Computed values

W₂Mo₃AlN₆ in P3m1, neutral tungsten-on-aluminum antisite, 48-atom cell; HSE06 hybrid DFT; density of states within about 0.4 eV of the Fermi level: 0.420 states/eV per atom